Calculated properties

Calculations on SiH2(NEt2)2 adsorbed on Si(100)-(2×1), with one NH2 and one H on each dimer, and every NH2 on the same side of the row (molecularly adsorbed at 0.42 per nm²) with rev-vdW-DF2//r2SCAN+rVV10 (remark: not checked against measurements) yield an adsorption energy, negative when adsorption is favourable of -0.62 eV.